DFT results

Formula, System, Method, Remark, "log10(equilibrium coverage) of the molecularly adsorbed species at 250 °C, as a fraction of sites and with reactions neglected"
TiN(100) (clean surface), "bis(ethylcyclopentadienyl)ruthenium adsorbed on a full inhibitor layer of CF3C2H4SH (bound by CF3C2H4SH → C3H4SF3* + ½ H2; 5.6 per nm²), 1.78 nm² slab cell, gas phase at 10 Pa", transition-state theory on r2SCAN+rVV10, not checked against measurements; with estimated vibrations, -8.5